crystal	symmetry	system	method	remark	result	experimental value
tetradymite-type Sb₂SeTe₂	-	Al_Sb, substituted fraction x = 1/14	r²SCAN+rVV10	-	lattice constant a 4.185 Å; lattice constant c 30.50 Å; mean distance from the doped site to its 6 nearest neighbours 2.733 Å; change in volume per atom -1.116 %	-
Ti2TaNi2Al5	P4/mbm	(100) surface, 12.9 Å film	DFT-PBEsol	-	surface energy 1.77 J/m²	-
PdRh₂Y₅	No. 69	neutral Nᵢ, 32-atom cell, chemical potentials of the pure elements	SevenNet-l3i5 (machine-learned potential)	-	formation energy -2.35 eV	-
FeReP	-	thin (010)-oriented layer, thickness ~8 Å, Ru replacing the outermost Fe atoms	DFT-PBEsol	-	work function 5.04 eV	-
PtSi₂	No. 58	-	DFT-PBEsol	-	density of states within about 0.4 eV of the Fermi level 0.318 states/eV per atom	-
Nb₆Ti₂Zr	No. 12	-	DFT-PBEsol	-	volume 17.7 Å³ per atom	-
Na2MnGeO4	Pc	-	r²SCAN+rVV10	-	largest spin moment on one atom 4.174 μB	-
Ta2NbCN2	P3m1	(11-20) surface, 5.9 Å film	DFT-PBEsol	-	surface energy 3.18 J/m²	-
Cu8In3Sn	P3m1	neutral In vacancy (next to 12 Cu and 4 In), 36-atom cell, from the pure elements	r²SCAN+D3(BJ)-ATM	-	formation energy 0.32 eV	-
IrNi3	P4/mmm	-	DFT-PBEsol	-	density of states within about 0.2 eV of the Fermi level 1.635 states/eV per atom; mean Fermi velocity 2.217 10⁵ m/s; spin polarisation near the Fermi level -16.09 %; shear modulus (Hill average) 119.2 GPa; Young's modulus (Hill average) 310.0 GPa; elastic constant C11 433.5 GPa	-
CsZn2BO3Cl2	R32	neutral B interstitial, 36-atom cell, from the pure elements	DFT-r2SCAN	-	formation energy 3.22 eV	-
La18Ir3CoNi2	P-1	-	DFT-r2SCAN	-	formation energy -0.27 eV per atom	-
TbRbS₂	No. 166	-	DFT-HSE06	doubtful: the k-points may have missed a band edge, or a crossing of bands	calculated widest gap near the Fermi level 3.909 eV; calculated gap between filled and empty levels 3.909 eV	-
LiRbBr₂ (100)	No. 71	4.3 Å slab	DFT-r2SCAN	-	electron affinity 1.27 eV	-
Sc3Cd2InO8	Cm	-	MACE-MPA-0+D3(BJ) (machine-learned potential)	-	formation energy -2.59 eV per atom	-
Sn₂TiBa₃O₉	No. 164	Lu_Ba (site 1 of 2), substituted fraction x = 1/6	DFT-HSE06	-	calculated widest gap near the Fermi level 3.779 eV; calculated gap between filled and empty levels 0.000 eV	-
Ca4Ir	Pm-3m	neutral Ca vacancy (12-fold site), 40-atom cell	DFT-r2SCAN	-	mean outward shift of the defect site's first shell of neighbours -0.028 Å; largest shift of a host atom 0.028 Å	-
AlZnCa₄ (110)	No. 123	10.4 Å slab	WC	-	work function 2.98 eV	-
GaInAsSb	No. 1	neutral V_As (next to 3 Ga and 1 In), 32-atom cell, chemical potentials of the pure elements	PET-OMat-S (machine-learned potential)	doubtful: a label or description may not fit the structure that was computed	formation energy 2.17 eV	-
PtSeTe	No. 156	-	DFT-PBEsol	-	lattice constant a 3.915 Å; lattice constant c 4.924 Å; density 10.20 g/cm³; mean distance to the nearest neighbour 2.600 Å; shortest distance between two atoms 2.576 Å	-
La2CoPtGe4	Amm2	(010) surface, 10.7 Å film	DFT-HSE06	-	work function 3.77 eV	-
GaNiSc₂ (110)	No. 123	6.8 Å slab	DFT-PBEsol	doubtful	density of states within about 0.2 eV of the Fermi level 0.763 states/eV per atom	-
monoclinic Y₂O₃	-	Sr_Y (site 2 of 3), substituted fraction x = 1/12	PBEsol0	-	calculated widest gap near the Fermi level 3.720 eV; calculated gap between filled and empty levels 2.478 eV; net spin moment of the cell 1 μB; largest spin moment on one atom 0.530 μB	undoped Y2O3 (Ia-3): band gap = 5.6 eV (approximate)
TaGdNaKO₅	No. 129	Cl_O (6-fold site), substituted fraction x = 1/20	DFT-PBEsol	-	lattice constant a 5.682 Å; lattice constant c 8.412 Å; mean distance from the doped site to its nearest neighbour 2.508 Å; change in volume per atom 3.895 %	-
Ru4PdSi5	P4/mmm	(110) surface, 8.3 Å film	rMS-RPBEl	-	work function 4.79 eV	-
RuTi₂Si₂ (100)	No. 127	12.3 Å slab	DFT (LDA)	-	calculated band gap 0.00 eV	-
SrCa3Mg	Pm-3m	-	DFT-PBEsol	-	lattice constant a 8.372 Å	-
HfZrNbS6	P312	sheet, 1 layer	r²SCAN+D3(BJ)	-	density of states within about 0.2 eV of the Fermi level 0.509 states/eV per atom	-
AlHfSr₂O₆	No. 225	neutral V_Al, supercell size: 40 atoms	r²SCAN+D3(BJ)+SOC	-	density of states within about 0.4 eV of the Fermi level 0.620 states/eV per atom	-
L12 Co₃Ta	No. 221	Ga_Co, substituted fraction x = 1/24	DFT-r2SCAN	-	density of states within about 0.4 eV of the Fermi level 0.766 states/eV per atom	-
VNi2Ga	P4/mmm	-	GAM	doubtful: it includes the strain energy of another functional's geometry	formation energy -0.34 eV per atom	-
Al5AsSb4	Imm2	(100) surface, 8.6 Å film	MACE-MPA-0 (machine-learned potential)	-	surface energy 0.51 J/m²	-